First-principles data

We ran r2SCAN+rVV10 on the etch step (*Ge)2(*GeH)GeBr + HCl(g) → (*Ge)2GeBrCl + *GeH2 (HCl breaking the Ge-Ge dimer bond) on dimerized Ge(100)-(2×1) with one terminal Ge-H bond per dimer atom (1.28 nm² slab model) and found that its transition-state shift in the cell's outward dipole moment, referenced to the surface before the step is -0.35 e Å, its net charge on the reacting Cl atom at the transition state from Hirshfeld population analysis is -0.27 e, its net charge on the reacting H atom at the transition state from Hirshfeld population analysis is -0.04 e and its outward dipole moment of the cell with the products adsorbed, relative to the unreacted surface is -0.11 e Å.

When the etch step HCl(g) → Cl (on 1 Ga) + H (on 1 As) (HCl splitting its H-Cl bond, starting over Ga and As) on clean (110) facet of GaAs (1.35 nm² slab model) is calculated with r2SCAN+rVV10 (remark: for a side route, as the step probably has no barrier), the transition-state shift in the cell's outward dipole moment, referenced to the surface before the step is -0.12 e Å.

When the reaction O-H* + O-SiH2(NEt2)* → (O)2SiH2* + HNEt2 (later ligand exchange; following O-H* + SiH2(NEt2)2 → O-SiH2(NEt2)* + HNEt2; the grafted Si is bonded to one O of the surface) on hydroxylated monoclinic HfO₂(1̄11), with 2.3 terminal OH and 2.3 bridging OH per nm² (lateral cell size 1.31 nm²) is calculated with r2SCAN+rVV10 (remark: other bonds change too), the Δμz per cell at the TS relative to the surface before reaction (z along the outward normal) is 0.06 e Å, the position of the slab's highest filled level on the vacuum scale following the reaction and release of any volatile product is -6.86 eV, the energy of the slab's lowest unoccupied state relative to the vacuum level after reaction and removal of any gas-phase product is -2.24 eV and the shift in the cell's dipole toward the vacuum after the step and purge of any gaseous product, referenced to the pre-step surface is -0.22 e Å.

When the reaction OH* + NH3 → NH2* + H2O (surface group's replacement) on OH-covered a-InGaZnO₄ with 6.9 OH sites per nm² (lateral cell size 1.16 nm²) is calculated with r2SCAN+rVV10 (remark: one patch of a glass that a learned potential made), the shift in the cell's dipole toward the vacuum after the step and purge of any gaseous product, referenced to the pre-step surface is 0.19 e Å.